Simulation summary

harmonic transition-state theory on RPBE//rev-vdW-DF2 gives Si(CH3)2* dissociation into SiCH3* and CH3* on Cu(111) a log10 of the forward rate constant in s⁻¹ (200 °C) of 0.1, a log10 of the forward rate constant in s⁻¹ (300 °C) of 2.2, a log10 of the forward rate constant in s⁻¹ (400 °C) of 3.7 and a log10 of the backward rate constant in s⁻¹ (300 °C, per site at unit coverages) of 9.5.
harmonic transition-state theory on optB88-vdW//rev-vdW-DF2 predicts that CCHC(O)CCHC* dissociation into CCHC(C)O* and CHC* on Mo(110) (remark: the same calculation in rev-vdW-DF2 missed its lab check on barriers) has a log10 of the forward rate constant in s⁻¹ (200 °C) of 6.1, a log10 of the forward rate constant in s⁻¹ (300 °C) of 7.3, a log10 of the forward rate constant in s⁻¹ (400 °C) of 8.2 and a log10 of the backward rate constant in s⁻¹ (300 °C, per site at unit coverages) of 2.0.